A Cl atom (bonded to W, and to Ti of the surface; Cl-W 2.56 Å, Cl-surface Ti 2.45 Å) of intact adsorbed WOCl4 on clean TiN(100) (adsorbate coverage of 0.86 per nm²) was studied in r²SCAN+rVV10, where its height h above the top non-H atom of the adsorbate-free slab equals 2.4 Å.
Within r²SCAN+rVV10, an O atom (bonded to C; O-C 1.17 Å; one of 6 alike) of intact adsorbed Co2(CO)8 on clean Cu(111) (adsorbate coverage of 1.14 per nm²) (remark: at best metastable, as a reacted form is lower) is found to have a height h above the top non-H atom of the adsorbate-free slab of 2.6 Å.
A C atom (in C6MoO5; bonded to O and Mo; C-O 1.15 Å, C-Mo 2.05 Å; one of 4 alike) of reacted Mo(CO)6 (split into C6MoO5 (on Si and Ti) and O (on Si and Ti)) on bare C54-TiSi2(001) (coverage 0.64 per nm²) was studied in r²SCAN+rVV10 (remark: the thin slab distorts; the surface is metastable, as it has a lower form; other products may be lower), where its height h above the top non-H atom of the adsorbate-free slab equals 3.0 Å.
Within r²SCAN+rVV10, an F atom (bonded to Mo; F-Mo 1.82 Å; one of 2 alike) of intact adsorbed MoF6 on clean GaN(10-10) (adsorbate coverage of 1.01 per nm²) is found to have a height h above the top non-H atom of the adsorbate-free slab of 2.4 Å.
Within r²SCAN+rVV10, an O atom (bonded to C and Ru, and to Ru of the surface; O-C 1.29 Å, O-Ru 2.12 Å, O-surface Ru 2.30 Å; one of 2 alike) of intact adsorbed Ru(acac)3 on bare Ru(0001) (coverage 0.63 per nm²) (remark: partly dissociated, with a bond stretched by over 18%) is found to have a height h above the top non-H atom of the adsorbate-free slab of 2.2 Å.
Within r²SCAN+rVV10, an F atom (bonded to W; F-W 1.83 Å) of intact adsorbed WF6 on AlN(0001), with three F for every four top Al atoms (coverage 1.00 per nm²) (remark: the slab has an unscreened polarization field; a bond of the surface opens) is found to have a height h above the top non-H atom of the adsorbate-free slab of 3.3 Å.
An O atom (in C4H12O4Ti; bonded to C and Ti; O-C 1.40 Å, O-Ti 1.77 Å) of reacted Ti(OMe)4 (turned into C4H12ClO4Ti (with Cl from the slab, on Si)) on Cl-terminated Si(100)-(2×1) (one Cl per dimer atom) (adsorbate coverage of 0.85 per nm²) was studied in r²SCAN+rVV10 (remark: other products may be lower), where its height h above the top non-H atom of the adsorbate-free slab equals 2.2 Å.
A C atom (in C4F5; bonded to 2 C and F; C-C 1.37 to 1.40 Å, C-F 1.42 Å) of reacted hexafluorobutadiene (split into C4F5 (on Mg and O) and F (on Mg)) on bare MgO(100) (coverage 0.71 per nm²) was studied in r²SCAN+rVV10 (remark: other products may be lower), where its height h above the top non-H atom of the adsorbate-free slab equals 2.8 Å.